Computed values

r²SCAN+rVV10 run on SiOCH model surface of methylated a-SiO2 (2.8 Si-CH3/nm², 1.4 OH/nm²), reaction O-H* + BuCN → O-(BuCN·H)* (BuCN = pentanenitrile), 1.45 nm² supercell (remark: this method missed its lab check on barriers; one patch of a glass that a learned potential made; the slab may have a lower form) finished: activation barrier from the adsorbed state = 2.13 eV, ETS relative to the separated reactants = 1.23 eV